Simulation summary

Boltzmann equation in r2SCAN predicts that tetragonal AgCuZnGeTe₄ in I4̄, no. 82 (temperature: 300, grain: 20) has a mean lattice thermal conductivity at 300 K by the Boltzmann equation in r2SCAN of 3.63 W/(m K), a lattice thermal conductivity in its worst direction at 300 K by the Boltzmann equation in r2SCAN of 3.47 W/(m K), a ratio of the best direction's lattice thermal conductivity to the worst's at 300 K by the Boltzmann equation in r2SCAN of 1.07, a mean width of the phonons, as a share of their frequency, at 300 K by the Boltzmann equation in r2SCAN of 1.93 %, a share of the lattice thermal conductivity that is tunnelling between modes at 300 K by the Boltzmann equation in r2SCAN of 2.18 % and a mean lattice thermal conductivity in r2SCAN at 300 K in grains of 20 nm of 1.06 W/(m K).
Meep, on r2SCAN predicts that L12 ZrAl₃ in Pm3̄m, no. 221 has a contrast of the mask's dense lines of 90.8 % and a mask's difference in best focus between two pitches of 12.5 nm.
r2SCAN+U predicts that monoclinic calcium chromium oxide CaCr₂O₆ in C2/m, no. 12 has a magnetic moment of 0.22 μB per atom.
HSE predicts that orthorhombic zirconium tungsten nitride Zr₃WN₆ in Cmc2₁, no. 36 has a calculated least direct gap of 2.90 eV.
r²SCAN gives the (001) facet of tetragonal Al₂SiO₅ in I4₁/amd, no. 141 (remark: may be polar) a surface energy of 3.85 J/m².
HSE predicts that pyrophanite (MnTiO₃) in R3̄, no. 148 (temperature: 300) (remark: without scattering by spins) has a lattice thermal conductivity in its best direction at 300 K by the Boltzmann equation in HSE06 of 7.43 W/(m K), a mean lattice thermal conductivity with one isotope of each element at 300 K by the Boltzmann equation in HSE06 of 7.07 W/(m K), a lattice thermal conductivity along a at 300 K by the Boltzmann equation in HSE06 of 7.43 W/(m K), a lattice thermal conductivity along b at 300 K by the Boltzmann equation in HSE06 of 7.43 W/(m K) and a lattice thermal conductivity along c at 300 K by the Boltzmann equation in HSE06 of 6.32 W/(m K).
r2SCAN+U gives manganocolumbite (MnNb₂O₆) a formation energy of -2.86 eV per atom.
isotropic Eliashberg theory in r2SCAN predicts that Ba2CaRh in C2/m (spin-orbit: if heavy) has a superconducting temperature by isotropic Eliashberg theory in r2SCAN, with any correction for spin-orbit coupling of 0.0 K.